formula	symmetry	theory	calculated min. direct gap [eV]	mass per unit volume [g/cm³]	decomposition energy (negative if stable) [meV atom⁻¹]
monoclinic O8Pb3V2	P21/c	hybrid DFT (HSE06)	4.30	6.82	-23